Crystal  Symmetry  System  Theory  Remark  Result
cubic NiAl  Pm-3m  Ar_{i} migration  r2SCAN  not checked against measurements; the small cell strains the interstitial, raising its energy; the small cell strains the saddle, raising its energy  3D migration energy barrier E_m without zero-point correction 0.18 eV; E_m (3D diffusion, with ZPE) 0.16 eV
TiSi  Pnma  N migration by the interstitial mechanism  r2SCAN+rVV10 on rescaled r2SCAN geometries  not checked against measurements  3D migration energy barrier E_m without zero-point correction 1.53 eV; activation energy for three-dimensional migration including r2SCAN zero-point energy 1.52 eV
cubic IrAl  Pm-3m  P_{i} migration  RPBE on rescaled r2SCAN geometries  not checked against measurements; the real crystal is probably full of vacancies, unlike this ideal one; the small cell strains the interstitial, raising its energy; the small cell strains the saddle, raising its energy  3D migration energy barrier E_m without zero-point correction 0.60 eV; activation energy for three-dimensional migration including r2SCAN zero-point energy 0.58 eV
orthorhombic TiSi2  Fddd  Cl_{i} migration, resting state: Cl_Si + kicked-out Si  r2SCAN+rVV10 on rescaled r2SCAN geometries  not checked against measurements  3D migration energy barrier E_m without zero-point correction 1.66 eV; activation energy for three-dimensional migration including r2SCAN zero-point energy 1.65 eV
Pt  Fm-3m  C migration by the interstitial mechanism  PBEsol on rescaled r2SCAN geometries  the same calculation in r2SCAN missed its lab check on diffusivities; run without spin, though r2SCAN would give the crystal moments  3D migration energy barrier E_m without zero-point correction 1.08 eV; activation energy for three-dimensional migration including r2SCAN zero-point energy 1.05 eV
IrSi  Pnma  C migration by the interstitial mechanism  r2SCAN+rVV10 on rescaled r2SCAN geometries  not checked against measurements  3D migration energy barrier E_m without zero-point correction 1.61 eV; activation energy for three-dimensional migration including r2SCAN zero-point energy 1.58 eV
RuSi  Pm-3m  C migration by the interstitial mechanism  r2SCAN+rVV10 on rescaled r2SCAN geometries  not checked against measurements  3D migration energy barrier E_m without zero-point correction 1.62 eV; activation energy for three-dimensional migration including r2SCAN zero-point energy 1.59 eV
RuAl  Pm-3m  F migration by the interstitial mechanism  r2SCAN+rVV10 on rescaled r2SCAN geometries  not checked against measurements  3D migration energy barrier E_m without zero-point correction 0.11 eV; activation energy for three-dimensional migration including r2SCAN zero-point energy 0.09 eV
Rh  Fm-3m  S migration by the interstitial mechanism  PBEsol on rescaled r2SCAN geometries  not checked against measurements; the small cell strains the saddle, raising its energy  3D migration energy barrier E_m without zero-point correction 1.99 eV; activation energy for three-dimensional migration including r2SCAN zero-point energy 1.97 eV
cubic Al3Sc  Pm-3m  P_{i} migration  PBEsol on rescaled r2SCAN geometries  not checked against measurements  3D migration energy barrier E_m without zero-point correction 1.63 eV; activation energy for three-dimensional migration including r2SCAN zero-point energy 1.63 eV
hexagonal Ru  P6_3/mmc  B_{i} migration  r2SCAN  this method missed its lab check on diffusivities  3D migration energy barrier E_m without zero-point correction 1.99 eV; E_m (3D diffusion, with ZPE) 1.95 eV
cubic RhAl  Pm-3m  B_{i} migration  r2SCAN  not checked against measurements  3D migration energy barrier E_m without zero-point correction 0.72 eV; E_m (3D diffusion, with ZPE) 0.69 eV
cubic Mo  Im-3m  P_{i} migration  r2SCAN+rVV10 on rescaled r2SCAN geometries  not checked against measurements; the barrier differs much at the rougher settings that chose the path  3D migration energy barrier E_m without zero-point correction 0.33 eV; activation energy for three-dimensional migration including r2SCAN zero-point energy 0.31 eV
cubic W  Pm-3n  F_{i} migration  RPBE on rescaled r2SCAN geometries  not checked against measurements  3D migration energy barrier E_m without zero-point correction 0.50 eV; activation energy for three-dimensional migration including r2SCAN zero-point energy 0.50 eV
NiSi  Pnma  Cl migration by the interstitial mechanism, at rest Cl takes a site of Si and pushes that atom out  r2SCAN+rVV10 on rescaled r2SCAN geometries  not checked against measurements; the small cell strains the interstitial, raising its energy; the small cell strains the saddle, raising its energy; an unconverged hop may be higher; a lower path may have been missed; reaching this path from the most stable site may cost more  3D migration energy barrier E_m without zero-point correction 1.67 eV; activation energy for three-dimensional migration including r2SCAN zero-point energy 1.67 eV
cubic Cu  Fm-3m  F_{i} migration  r2SCAN+rVV10 on rescaled r2SCAN geometries  not checked against measurements  3D migration energy barrier E_m without zero-point correction 0.23 eV; activation energy for three-dimensional migration including r2SCAN zero-point energy 0.22 eV
TaB2  P6/mmm  H migration by the interstitial mechanism  PBEsol on rescaled r2SCAN geometries  not checked against measurements; the real crystal is probably full of vacancies, unlike this ideal one  3D migration energy barrier E_m without zero-point correction 1.26 eV; activation energy for three-dimensional migration including r2SCAN zero-point energy 1.25 eV
cubic TiN  Fm-3m  O_{i} migration  PBEsol on rescaled r2SCAN geometries  not checked against measurements  3D migration energy barrier E_m without zero-point correction 1.15 eV; activation energy for three-dimensional migration including r2SCAN zero-point energy 1.10 eV
CoAl  Pm-3m  O migration by the interstitial mechanism  RPBE on rescaled r2SCAN geometries  not checked against measurements; run without spin, though r2SCAN would give the crystal moments; the barrier differs much at the rougher settings that chose the path  3D migration energy barrier E_m without zero-point correction 0.26 eV; activation energy for three-dimensional migration including r2SCAN zero-point energy 0.26 eV
cubic Co  Fm-3m  B_{i} migration, FM spin configuration  PBEsol on rescaled RPBE geometries  the same calculation in RPBE missed its lab check on diffusivities  3D migration energy barrier E_m without zero-point correction 1.57 eV; 3D diffusion barrier with RPBE zero-point correction 1.54 eV
cubic Ni3Si  Pm-3m  H_{i} migration  r2SCAN  not checked against measurements  3D migration energy barrier E_m without zero-point correction 1.37 eV; E_m (3D diffusion, with ZPE) 1.37 eV
cubic HfN  Fm-3m  F_{i} migration  PBEsol on rescaled r2SCAN geometries  not checked against measurements  3D migration energy barrier E_m without zero-point correction 1.94 eV; activation energy for three-dimensional migration including r2SCAN zero-point energy 1.92 eV
hexagonal Ti2AlN  P6_3/mmc  H_{i} migration  RPBE on rescaled r2SCAN geometries  not checked against measurements  3D migration energy barrier E_m without zero-point correction 2.78 eV; activation energy for three-dimensional migration including r2SCAN zero-point energy 2.86 eV
cubic Pd  Fm-3m  Cl_{i} migration  PBEsol on rescaled r2SCAN geometries  not checked against measurements; run without spin, though r2SCAN would give the crystal moments  3D migration energy barrier E_m without zero-point correction 0.56 eV; activation energy for three-dimensional migration including r2SCAN zero-point energy 0.54 eV